Within rSCAN, In substituting for Ti in L12 TiIr3 in Pm-3m (1 in 8) (remark: doubtful: it includes the strain energy of another functional's geometry) is found to have a substitutional energy of 3.3 eV.

Antimony at the selenium position (next to 1 Cd and 3 Hg) in Cd2HgSSe2 in P3m1 (1/8 substitution) was studied in r2SCAN (remark: doubtful: the moment doesn't fit the electron count, so bands are partly filled on this k-mesh), where its total spin moment per cell equals 0.556 Bohr magnetons and its largest local magnetic moment (spin contribution) equals 0.134 Bohr magnetons.